Crystal; Case; Method; Remark; log10 of the forward rate constant from the adsorbed state (s⁻¹) at 250 °C
amorphous SiO2 with 4.1 OH per nm²; "reaction O-[C5H13O2Si]* + RuCp2 → O-Ru(C5H5)* + [C5H13O2Si]C5H5 (RuCp2 = bis(cyclopentadienyl)ruthenium) at a full inhibitor layer of trimethoxy(propyl)silane (bound by Si(nPr)(OMe)3 + H* → SiC5H13O2* + CH4O; 2.8 per nm²), less one molecule per cell,, 1.45 nm² cell, gas at 10 Pa"; transition-state theory on HSE06-D3(BJ)//r2SCAN+rVV10; "not checked against measurements; a higher saddle may lie on the way; from a constrained structure, not a true saddle; one patch of a glass that a learned potential made; the slab has a lower form; with estimated vibrations"; -27.2